RbKS (P6₃/mmc); MN15-L; calculated Eg^dir: 2.296 eV
Li2MgGeTe4 (I-4), +2% biaxial strain in the (001) plane; r²SCANh; calculated Eg^dir: 2.188 eV
NaSrSb (F-43m); PBEsol; calculated Eg^dir: 1.652 eV
MgIn2GeO6 (R-3), on the lattice of MgLa2GeO6; TPSS; calculated Eg^dir: 1.819 eV